DFT results

Q: What does r2SCAN give for Co2C (dicobalt carbide) (Pnnm) (remark: without LO-TO splitting)?
A: The highest Γ-point phonon frequency is 688 cm⁻¹.

Q: What does r2SCAN with spin–orbit coupling give for holes in C8H16Au2N8Zn (C2/m)?
A: The S at carrier concentration 1e+18 cm⁻³ and T = 600 K is 647 μV K⁻¹, the S at carrier concentration 1e+19 cm⁻³ and T = 600 K is 448 μV K⁻¹, the S at carrier concentration 1e+20 cm⁻³ and T = 600 K is 248 μV K⁻¹ and the S at carrier concentration 1e+21 cm⁻³ and T = 600 K is 29 μV K⁻¹.

Task: estimate the r2SCAN+rVV10 and r2SCAN result for Al2S3 (dialuminum trisulfide) (Cmc2_1) (remark: signs depend on the cell's orientation).
Answer: piezoelectric strain coefficient d15 -6.2 pC/N, piezoelectric strain coefficient d24 -9.3 pC/N, piezoelectric strain coefficient d31 -2.0 pC/N, piezoelectric strain coefficient d32 -0.4 pC/N and piezoelectric strain coefficient d33 1.6 pC/N

Task: estimate the r2SCAN result for Nd3Si2S8I (C2/c) (at 600 K).
Answer: single-grain lattice thermal conductivity κ_l (a axis, 100 nm grain) 0.51 W/(m·K), b-axis κ_ph within one 100 nm crystallite 0.54 W/(m·K) and lattice thermal conductivity along the c axis within a single 100 nm grain 0.61 W/(m·K)

Task: estimate the r2SCAN+U result for GaVO3 (gallium vanadium oxide) (Cmcm) (at 600 K).
Answer: single-grain lattice thermal conductivity κ_l (a axis, 100 nm grain) 10 W/(m·K), b-axis κ_ph within one 100 nm crystallite 4.4 W/(m·K) and lattice thermal conductivity along the c axis within a single 100 nm grain 6.7 W/(m·K)

Q: What does r2SCAN+U give for Sr3ScCrO6 (strontium scandium chromium oxide) (R-3c) (at 600 K)?
A: The single-grain lattice thermal conductivity κ_l (a axis, 100 nm grain) is 2.3 W/(m·K), the b-axis κ_ph within one 100 nm crystallite is 2.3 W/(m·K) and the lattice thermal conductivity along the c axis within a single 100 nm grain is 6.2 W/(m·K).

Q: What does r2SCAN give for Heusler Co2MnSi (Fm-3m)?
A: The 1D u_rms(Co) at 298 K is 0.057 Å, the 1D u_rms(Mn) at 298 K is 0.057 Å and the 1D u_rms(Si) at 298 K is 0.062 Å.

Task: estimate the r2SCAN result for Y2TeO6 (P2_1/c).
Answer: mean onsite force constant of the yttrium atoms 224 N/m, mean onsite force constant of the tellurium atoms 802 N/m and mean onsite force constant of the oxygen atoms 219 N/m